Calculated properties

formula, symmetry, case, theory, remark, result
a-SiO2 slab with a trimethylsilyloxy surface density of 2.1/nm² and a surface OH density of 2.1/nm², -, "etch step (*O)3Si(OH) + HF(g) + HF(g) → (*O)2SiF(OH) + *OH + HF(g) (HF breaking the Si-O back bond, with a second HF as the proton's relay), surface Si with pre-reaction bonds to O of 1.60, 1.61, 1.62 and 1.65 Å, of which the 1.60 Å one breaks, lateral cell area 1.45 nm²", rev-vdW-DF2//r2SCAN+rVV10, not checked against measurements; one patch of a glass that a learned potential made; one site of one small amorphous model, "E_coads (both molecules before reaction, negative when bound) -1.04 eV; ΔE (separated reactants → separated products) 0.52 eV; energy of reaction for the most favourable site examined, with reactants and products at infinite separation -0.94 eV; relative energy of the adsorbed product state (separated reactants = 0) 0.09 eV"
amorphous InGaZnO4 with 6.9 OH groups/nm², -, "surface O atom (bonded to H and In, and to Al of the adsorbate; 0.7 Å above the adsorbate-free surface's top heavy atom) beside the adsorbed product of the step O-H* + O-AlCl2* → (O)2AlCl* + HCl (earlier: AlCl3 monomer binds at O-H and loses Cl as HCl), at a coverage of 0.86/nm²", r2SCAN ΔSCF on r2SCAN+rVV10 geometries, "its lab check passed, but had no case like this; one small patch, and a learned potential made the glass; the surface is metastable, as it has a lower form; the product may have lower forms", "O 1s binding energy (referenced to the vacuum level of the adsorbate-free surface, calibrated to one measured line) 536.72 eV; O 1s binding energy shift relative to the substrate peak 2.17 eV; initial-state component of the O 1s binding energy shift with respect to the substrate line 0.35 eV; final-state contribution to the O 1s core-level shift relative to the substrate peak 1.82 eV"
monoclinic ZrO2, #14, "chlorine atom occupying an oxygen lattice site (Cl(O)), O sublattice position coordinated by 3 Zr atoms, mean separation 2.09 Å, total spin magnetization 0 μB (charge state +3), 1 μB (charge state +2), metastable state of the +2 defect", HISS, "it has rearranged away from the named sites; the same atoms are lower as another defect; one charge is never the lowest (negative U); one vibration describes it poorly; from an extrapolated curve; such barriers missed their lab check, and real ones can be far lower", "classical barrier to electron trapping by the defect in charge state +3, from configuration-coordinate curves 0.14 eV; Marcus barrier for electron capture in charge state +3 0.15 eV"
thermal atomic layer deposition of molybdenum on Mo(111) from Mo(ethylbenzene)2 with H2O as the co-reactant, -, "doses: 10 Pa for 2 s then 100 Pa for 10 s, with 5 s purges, PhEt: ethylbenzene", a mean-field microkinetic model on rev-vdW-DF2 (worse than guessing on published processes), "this model missed its lab check; the precursor already loosens a ligand as it lands; the model has no sink for the precursor's carbon, so any that stays limits growth; saturation is unsure, as dense layers rebuild the surface; self-limited growth; growth that counts as self-limited may still rise with the dose", net number of Mo atoms deposited per unit area per cycle at 400 °C 11 atoms/nm²
adsorbate-free InN(10-10), -, "reaction GeH4(g) → GeH3* + H* (dissociative adsorption; GeH3 goes to the N atom and H to the In atom) at two top atoms that face each other across a trough (bare In and bare N), cell cross-section 1.61 nm² parallel to the surface", transition-state theory on rev-vdW-DF2//r2SCAN+rVV10, r2SCAN+rVV10 missed its lab check on barriers, "base-10 logarithm of the per-site rate (s⁻¹, per free site) of barrier crossing from the gas at 1 Torr and 400 °C 3.4; base-10 logarithm of the per-site rate (s⁻¹, per free site) of barrier crossing from the gas at 1 Torr and 550 °C 3.3; base-10 logarithm of the per-site rate (s⁻¹, per free site) of barrier crossing from the gas at 1 Torr and 700 °C 3.2; base-10 logarithm of the rate constant (s⁻¹) at 400 °C, with the adsorbed state as the initial state 10.3; base-10 logarithm of the rate constant (s⁻¹) at 550 °C, with the adsorbed state as the initial state 10.5; base-10 logarithm of the rate constant (s⁻¹) at 700 °C, with the adsorbed state as the initial state 10.7"
reaction Ti(CH3CH(CH3)O)2* → Ti(CH3CH(CH3)O)(CH3C(CH3)O)* + H* on Si/Ti-terminated C54-TiSi2(131) (axes a < b < c), -, -, rev-vdW-DF2, "this method missed its lab check; the barrier may be too low, as DFT didn't follow the whole path", Ea from the adsorbed reactant 0.91 eV
amorphous Ga-Zn oxide (Ga:Zn = 1:1), -, "O atom (bonded to 2 Ga and 1 Zn; 2.85 Å from the defect) at an O vacancy (charge 0; the missing O was bonded to 1 Ga and 2 Zn; nearest metals Ga at 1.4 Å, Zn at 1.5 Å, Zn at 1.8 Å, Ga at 3.3 Å and Ga at 3.4 Å)", r2SCAN, not checked against measurements; a learned potential made the glass; with the core hole its sign may differ, initial-state chemical shift of the O 1s binding energy from its mean in the defect-free film -0.18 eV; change in the atom's initial-state O 1s binding energy on introducing the defect 0.11 eV
amorphous oxide with a metal composition of In:Ga:Zn = 10:1:1, -, "O atom (bonded to 2 In and 1 Zn; to 3 In and 1 Zn without the defect; 3.31 Å from the defect) at an O vacancy (charge +2; the missing O was bonded to 2 In and 1 Zn; nearest metals In at 2.4 Å, Zn at 2.5 Å, In at 2.6 Å, In at 3.3 Å and In at 3.6 Å)", HSE06 on r2SCAN geometries, such values missed their lab check; a learned potential made the glass; the structure isn't a minimum in HSE06; includes a lasting rearrangement of the glass, ¹⁷O C_Q 5.95 MHz
amorphous HfO2 with 6.7 OH groups/nm², -, "C atom (in C2H5Zn; bonded to 2 H, C and Zn) of the adsorbed product of the step O-H* + ZnEt2 → O-ZnEt* + C2H6, at a coverage of 0.84/nm²", HSE06 ΔSCF on r2SCAN+rVV10 geometries, "not checked against measurements; one small patch, and a learned potential made the glass; the product may have lower forms", "C 1s chemical shift relative to C bonded to 2 H, C and Zn in gas-phase Zn(C2H5)2 -1.09 eV"
layered hexagonal (held flat) AlN with Be on 16.7% of the cation sites and Si on 16.7% of the cation sites, -, "stress-free, one quasi-random Al32Be8Si8N48 cell", r2SCAN, not checked against measurements, ΔE relative to wurtzite 315.5 meV per formula unit
"hydrogen-occupied oxygen vacancy (one H) in a-In-W-Zn-O, metal atomic ratio In:W:Zn = 3:1:2", -, "total charge -1, r(In–H) = 1.74 Å, r(H···O) = 2.73 Å to the nearest O", r2SCAN, a learned potential made the glass; this method's wavenumbers just missed their lab check, "highest hydrogen mode frequency, harmonic 1710 cm^-1; net atomic charge of H from Bader analysis -0.39 e"
V atom occupying an Mo site in amorphous Mo2C, -, site-averaged, PBEsol on r2SCAN geometries, not checked against measurements; a learned potential made the glass; sites were chosen for an easy hop of the host's atom, binding energy to a neighboring Mo vacancy (positive = attractive) -0.13 eV; barrier to jump into a neighbouring Mo vacancy 0.69 eV; relative activation energy for vacancy hopping vs Mo (barrier difference less binding) 0.02 eV
polar orthorhombic (Pca21) HfO2 with Gd on 12.5% of the cation sites and compensating vacancies on 3.12% of the O sites, -, "(001) film at -2% biaxial strain, one quasi-random Hf28Gd4O62 cell, uniform polarization reversal with oxygen crossing the cation planes, through Pbcm", r2SCAN+rVV10, 4f levels left out, transition-state volume per cation 33.15 Å³; calculated energy gap (at the transition state) 3.48 eV
non-crystalline Ga2O3, -, "O atom (bonded to 3 Ga; 3.93 Å from the defect) at an O vacancy holding two H (charge +2; as one H on metal and a hydroxyl; the missing O was bonded to 3 Ga; nearest metals Ga at 1.7 Å, Ga at 2.1 Å, Ga at 2.9 Å, Ga at 3.3 Å and Ga at 3.4 Å)", r2SCAN, such values missed their lab check; a learned potential made the glass, ¹⁷O C_Q 5.81 MHz; electric field gradient asymmetry parameter 0.29
gaseous GeH(NH2)2, -, name: diamidohydridogermanium, G0W0@ωB97X-D3(BJ)//ωB97X-D3(BJ), not checked against measurements, "binding energy of the occupied level numbered 1 from the HOMO, degenerate sets counted once 7.6 eV; binding energy of the occupied level numbered 2 from the HOMO, degenerate sets counted once 9.6 eV; binding energy of the occupied level numbered 3 from the HOMO, degenerate sets counted once 10.3 eV; binding energy of the occupied level numbered 4 from the HOMO, degenerate sets counted once 10.6 eV; binding energy of the occupied level numbered 5 from the HOMO, degenerate sets counted once 11.4 eV; binding energy of the occupied level numbered 6 from the HOMO, degenerate sets counted once 12.2 eV"
α-Al2O3, R-3c, "C on O's site next to Cl on O's site, charge 0, spin 1/2, about C1 symmetry, nucleus: Al with 5 O at 1.84 to 2.22 Å and 1 C at 1.97 Å, 1.97 Å from the atom with the most spin", HSE06, the isotropic part lacks core polarization, ²⁷Al isotropic hyperfine coupling constant 29.5 MHz; ²⁷Al dipolar hyperfine coupling b (A∥ = a_iso + 2b) 4.47 MHz
amorphous In-Ga mixed oxide with a molar In-to-Ga ratio of 1:2, -, "O atom (bonded to 4 In at 2.10 to 2.50 Å), no defects, quench #6", r2SCAN with semicore states, such values missed their lab check; a learned potential made the glass, ¹⁷O C_Q 3.09 MHz
"initially bare Si(100), with buckled dimers (p(2×2)), then modified (added H: 13.5 per nm²)", -, "recoil ejection of H from the surface, kick along the outward normal to the H atom, which has 1 H-Si bond to the surface and is outermost, 1.18 nm² cell at 0 K", HSE06 on r2SCAN geometries, the same calculation in r2SCAN missed its lab check on differences between elements' cohesive energies, energy to remove a neutral H atom to infinity without relaxation 3.81 eV
V_O near the a-Al2O3/a-SiO2 interface, -, "6.1 Å into the amorphous SiO2 from interface 1, total charge 0, reaction: among the atoms of Si-Si + HF, a step that breaks F-H and forms Si-H and Si-F", r2SCAN+rVV10, one path at one site in one model; may include a change elsewhere in the stack; not checked against measurements, energy of the final state with respect to the neutral site plus free HF -4.53 eV
dissociation of adsorbed SiHCl3 into SiHCl2* and Cl* on Si-terminated MoSi2(112) (tetragonal phase) bearing 4.0 N(CH3)2 per nm², -, 1.24 nm² of surface per periodic cell, rev-vdW-DF2, "the barrier may be too low, as DFT didn't follow the whole path", "d(Cl–Si) at the transition state for the bond being cleaved 2.77 Å; rigid-slab imaginary frequency at the first-order saddle point, given as a positive number 153 cm^-1; Bader charge on the adsorbate in the transition state (net) -0.69 e; zero-point energy contribution to the forward activation barrier -0.07 eV"
N2H4 on Ir(211) at an initial Cp coverage of 1.6 nm⁻², -, 1.82 nm² of surface per periodic cell, RPBE//rev-vdW-DF2, the same calculation in rev-vdW-DF2 missed its lab check on clean surfaces; the clean surface's cell may differ in width, ΔΔE_ads vs. clean surface (positive = weaker binding) 0.50 eV
the transition state of the gas-phase ligand exchange Rh(CH3)F5 + Al(CH3)3 → Rh(CH3)2F4 + Al(CH3)2F, -, "quartet path, step 2 of 2", ωB97X-D3(BJ), -, Rh-F bond length (bond that breaks during the reaction) 2.70 Å; rhodium-fluorine bond order from Mayer analysis for the bond that the reaction breaks 0.12; Al-C bond length (bond that breaks during the reaction) 4.23 Å; aluminum-carbon bond order from Mayer analysis for the bond that the reaction breaks 0.00; Rh–C separation for the bond created by the reaction 2.88 Å; Rh-C Mayer bond order (bond formed by the reaction) 0.23
(2×1) Si0.5Ge0.5(100) with one hydrogen atom chemisorbed on each atom of the surface dimers, -, "etch step (*Ge)2(*SiH)Ge• + HBr(g) → (*Ge)2(*SiH)GeBr + H(g) (the dangling bond taking Br from HBr), computational cell spanning 1.22 nm² in the surface plane", HSE06-D3(BJ)//r2SCAN+rVV10, not checked against measurements; one random arrangement of the alloy, E_ads of the reactant (negative if bound) -0.32 eV; ΔE (separated reactants → separated products) 0.49 eV; relative energy of the adsorbed product state (separated reactants = 0) 0.47 eV; desorption energy of the gas-phase product 0.01 eV
bixbyite In2O3, -, "manganese atom occupying an indium lattice site (Mn(In)), In sublattice position coordinated by 6 O atoms, mean separation 2.19 Å, total spin magnetization 3 μB (charge state +1), 4 μB (charge state 0), metastable state of the +1 defect", HISS, "from an extrapolated curve; such barriers missed their lab check, and real ones can be far lower", "classical barrier to electron trapping by the defect in charge state +1, from configuration-coordinate curves 0.02 eV"
glassy TiSi2O6, -, "one CH4 molecule, most favorable site in one cell, center to nearest glass atom 3.24 Å before insertion, shortest contact after insertion 2.45 Å for H–O", PBE0-D3(BJ) on r2SCAN+rVV10 geometries, not checked against measurements; a learned potential made the glass, "dissolution energy (referenced to the free gas, negative if favorable) -0.36 eV"
"Si3N4 (amorphous, with F and NH, rearranged)", -, "one impact of a neutral 50 eV Ar atom, incident at 75° from the normal, on a line that passes 1.95 Å from F 0.4 Å below the top and 1.99 Å from H 0.7 Å above the top, slab at 0 K", r2SCAN molecular dynamics, "not checked against measurements; one trajectory, not a mean; a learned potential made the glass", "reflected Ar kinetic energy 40.84 eV; ratio of outgoing to incoming kinetic energy for scattered argon 81.7 %; polar exit angle θf of scattered Ar, measured from the normal 81 degrees; θ_scat of reflected Ar (measured from the incident direction) 26 degrees"
wurtzite AlN with 8.33% Zn and 8.33% Ti on the cation sublattice, -, "(0001) film with εxx = εyy = +1% in the film plane, one Al40Zn4Ti4N48 SQS supercell, all dipoles reversed together via the layered hexagonal structure", r2SCAN+rVV10, not checked against measurements, polarisation switching barrier 286.1 meV per formula unit; E_reversed − E_initial (dopants fixed in place) 3.5 meV per formula unit; spontaneous polarization Ps (half the switched charge along c) 125.5 μC/cm2
ZrO2:Sc (12.5 cat%) in the monoclinic P21/c phase with compensating V_O on 3.12% of sites, -, "on a (111) polar-phase template at +2% epitaxial strain, in its own energetically favored orientation, one Zr28Sc4O62 quasirandom configuration", r2SCAN+rVV10, -, mean Bader net atomic charge on scandium 2.11 e; mean Bader net atomic charge on zirconium 2.67 e; mean Bader net atomic charge on oxygen -1.34 e
"GaN(10-10) with one F on each top Ga and one H on each top N, after 1.0 N per nm² are each replaced by 3 F", -, "reaction N(surface) + 3/2 F2(g) → 3 F(surface) + 1/2 N2(g), simulation cell with a 0.99 nm² cross-section parallel to the surface", r2SCAN+rVV10, "not checked against measurements; a rebuilt layer, which a real surface needn't reach", ΔEr averaged over coverage from 0 to this value -8.45 eV
solid Al(C13H30N3S)(Me)2 (C13H30N3S has SMILES CC(C)(C)N=S(C)(=NC(C)(C)C)[N-]C(C)(C)C), -, "molecular crystal, space group P21/c, 8 formula units per primitive cell, an ordered model of a disordered crystal", rev-vdW-DF2, this method missed its lab check on differences between like compounds; this functional's sublimation energies depend on the pseudopotentials, E_sub (no ZPE or thermal corrections) 112.0 kJ mol⁻¹; heat of sublimation at 298 K (approximated as static energy − 2RT) 107.1 kJ mol⁻¹; energy cost of breaking up the lattice into free molecules without geometry relaxation 117.0 kJ mol⁻¹; energy change on relaxing an isolated molecule from its crystal geometry -5.0 kJ mol⁻¹
CH3CH2CCHCCHCH on Co/Si-terminated CoSi2(110), -, -, rev-vdW-DF2, -, closest C(ads)–Si(surf) contact 1.87 Å; closest C(ads)–Co(surf) contact 2.08 Å; maximum C–C bond distance in the adsorbate 1.53 Å
amorphous Al2O3 between Mo(110) electrodes with 6.2 more O per nm², -, "La on Al's site (2.4 Å into the amorphous Al2O3 from the electrode's outer plane; nearest its centre are La at 0.0 Å, O at 2.2 Å and O at 2.3 Å) in a stack", PBEsol on r2SCAN geometries, "atoms' shifts narrowly missed their lab check; one small model of the interface; the stack has a lower, rebuilt form", "initial-state O 1s BE with the defect minus that without it, for one atom 2.2 Å from the defect center -0.16 eV; defect-induced O 1s XPS binding energy shift in the initial-state approximation, averaged over 2 atoms located 2.3 Å from the center of the defect -0.33 eV; initial-state O 1s BE with the defect minus that without it, for one atom 2.4 Å from the defect center -0.04 eV; initial-state O 1s BE with the defect minus that without it, for one atom 2.6 Å from the defect center 0.00 eV; initial-state Mo 3d BE with the defect minus that without it, for one atom 3.0 Å from the defect center -0.17 eV; initial-state O 1s BE with the defect minus that without it, for one atom 3.1 Å from the defect center -0.05 eV"